r²SCAN ΔSCF gives a metal with a share of the trapped electrons at interstitial H (charge -1; with two electrons trapped on metals) in amorphous InGaZnO4 of low density (4.75 g/cm³) (remark: not checked against measurements; a learned potential made the glass; without the cell's charged background, about 0.2 eV higher per unit of positive charge; some sites may ionize in a larger cell; some sites aren't minima in HSE06; some sites include a lasting rearrangement of the glass; most sites are probably less stable than at charge +1) a Zn 2p XPS binding-energy shift from the element's average in the defect-free film (mean over 8 Zn-occupied sites) of -0.15 eV, a Zn 2p XPS binding-energy shift from the element's average in the defect-free film (lowest of 8 sites occupied by Zn) of -0.43 eV and a XPS binding-energy shift of Zn 2p from the zinc average in the defect-free film (highest value among 8 sites where the probed atom is Zn) of 0.23 eV.